reaction MoHCp(CO)2* → MoHCp(CO)* + CO* on Mo(110) | rev-vdW-DF2 | Mo-C distance in the transition state (breaking bond): 2.60 Å | magnitude of the transition state's imaginary frequency (rigid slab): 115 cm-1 | net Bader charge on the adsorbate in the transition state: -2.07 e | zero-point correction to the forward barrier: -0.03 eV
Mo(CO)2* → Mo(CO)* + CO* on Si-terminated tetragonal MoSi2(112) | rev-vdW-DF2 | Mo-C distance in the transition state (breaking bond): 2.86 Å | magnitude of the transition state's imaginary frequency (rigid slab): 65 cm-1 | net Bader charge on the adsorbate in the transition state: -0.63 e | zero-point correction to the forward barrier: -0.03 eV
reaction MoCpN* → MoN* + (Cp)* on Mo/N-terminated β-Mo2N(001) | rev-vdW-DF2 (remark: DFT didn't follow the whole path) | Mo-C distance in the transition state (breaking bond): 2.98 Å | magnitude of the transition state's imaginary frequency (rigid slab): 47 cm-1 | net Bader charge on the adsorbate in the transition state: -1.22 e | zero-point correction to the forward barrier: -0.08 eV